First-principles data

| crystal | symmetry | case | theory | remark | result | measured |
|---|---|---|---|---|---|---|
| Rh$_3$Ge$_2$ | Cmcm | - | PBEsol | - | K$_0$ 214 GPa | - |
| Co$_7$Ni | P$\bar{6}$m2 | - | r2SCAN | - | enthalpy of formation 0.0 eV per atom | - |
| Ta$_4$CN | C2/m | (20$\bar{1}$)-oriented surface | r2SCAN | - | surface energy γ 2.3 J m⁻² | - |
| Gd2YH3O3 | Imm2 | temperature: 300 | r2SCAN | without scattering by spins | κ$_L$ along the highest-κ direction at 300 K (r2SCAN, BTE) 22.20 W/m·K; average lattice thermal conductivity κ$_L$ at 300 K without isotope scattering (Boltzmann transport equation, r2SCAN) 21.07 W/m·K; BTE-calculated LTC along the a axis at 300 K using r2SCAN 22.20 W/m·K; component of the lattice thermal conductivity tensor along b at 300 K (DFT-r2SCAN, BTE) 18.35 W/m·K; c-axis κ$_{lat}$ at 300 K from first-principles Boltzmann transport (r²SCAN) 21.83 W/m·K | - |
| LiBaMgGaGeN$_4$ | P2/m | - | r2SCAN | - | density 5.20 g/cc; energy relative to competing phases 77 meV/atom; energy of cohesion 4.12 eV per atom | - |
| orthorhombic cobalt ditelluride | Pnnm | - | r2SCAN | - | density 7.77 g/cc; energy relative to competing phases -34 meV/atom; energy of cohesion 3.26 eV per atom; density of states at the Fermi energy 0.25 per eV per atom | density = 8 g/cm³ (marcasite, from X-ray cell), cohesive energy = 3.1 eV per atom (marcasite, atomization enthalpy at 298 K, emf cell) |
| CuAlGeSiN$_4$ | Pc | - | r2SCAN | - | K$_0$ 212 GPa | - |
| Mn$_5$Ti$_3$Ge$_2$O$_{20}$ | P2/m | - | r2SCAN+U | - | enthalpy of formation -2.3 eV per atom | - |